amorphous HfO2 with 6.7 OH per nm², reaction O-H* + HfCp2Me2 → O-Hf(C5H5)2Me* + CH4 (HfCp2Me2 = bis(cyclopentadienyl)dimethylhafnium) at a full inhibitor layer of butanethiol (bound by BuSH + OH* → C4H9S* + H2O; 3.3 per nm²), 1.19 nm² cell, gas at 10 Pa by transition-state theory on r2SCAN+rVV10 (remark: not checked against measurements; a spectator ligand has slipped on or left its metal; a surface atom is drawn up, over an unknown barrier; an unconfirmed saddle; one patch of a glass that a learned potential made; the separated products may be too high; with estimated vibrations) → lg(r_net / s⁻¹) per site, competing pathways excluded, T = 150 °C -22.9, lg(r_net / s⁻¹) per site, competing pathways excluded, T = 250 °C -19.1, lg(r_net / s⁻¹) per site, competing pathways excluded, T = 350 °C -16.4
gaseous MoCp(CO)(NO)⁻, doublet, anion of: carbonyl(cyclopentadienyl)(nitrosyl)molybdenum by ωB97X-D3(BJ) → Hirshfeld N_α − N_β for the carbonyl ligand 0.01, Hirshfeld spin population on the nitrosyl ligand -0.12